cubic TiN(100) grown on rhombohedral RbDyS2(10-14) / r2SCAN+rVV10 / shortest distance across: 2.48 Å / interface dipole: 0.292 eV
I-42d CaGeN2(110) on I41/a CaZnF4(001) / r2SCAN+rVV10 / work of separation: 1.68 J/m² / shortest distance across: 1.92 Å / interface dipole: -1.19 eV
cubic PbS(110) grown on rhombohedral B6As(10-11) / r2SCAN+rVV10 / work of separation: 1.76 J/m² / shortest distance across: 1.87 Å / interface dipole: -1.49 eV
InOCl on BiClTe / r2SCAN+rVV10 / binding energy: 9.01 meV/Å² / spacing: 3.56 Å / interface dipole: 0.00381 eV
trigonal Ti3O(10-11) grown on hexagonal Ru(10-11) / r2SCAN+rVV10 / work of separation: 5.55 J/m² / shortest distance across: 2.32 Å / contact potential: -1.55 eV
Lu5Ga3 [P63/mcm] / r2SCAN / work of adhesion to sapphire(0001) by r2SCAN: 2.50 J/m² / wetting ratio with sapphire(0001) by r2SCAN: 1.01
monoclinic Zn2V2O7(021)/cubic La2Hf2O7(110) interface / r2SCAN+rVV10 with HSE06 band edges / valence offset (film less substrate): -0.928 eV / conduction offset (film less substrate): -3.38 eV
rhombohedral CuGaO2(01-12)/tetragonal SrHCl(001) interface / r2SCAN+rVV10 with HSE06 band edges / valence offset (film less substrate): 1.05 eV / conduction offset (film less substrate): -1.55 eV
PtTe2 on HfNI / r2SCAN+rVV10 with HSE06 band edges (remark: this method failed a lab check: barrier for holes) / hole barrier from the lower sheet into the upper: -0.729 eV
cubic NaBr(100) grown on tetragonal BaZrN2(001) / r2SCAN+rVV10 / work of separation: 0.650 J/m² / shortest distance across: 2.81 Å / interface dipole: 1.81 eV
monoclinic SrSiO3(10-1)/orthorhombic CuSbS2(001) interface / r2SCAN+rVV10 with HSE06 band edges / valence offset (film less substrate): -2.84 eV / conduction offset (film less substrate): 1.98 eV
Fm-3m Ir(111) on P21/c BaO2H2(10-1) / r2SCAN+rVV10 (remark: this method failed a lab check: work of separation) / work of separation: 0.968 J/m²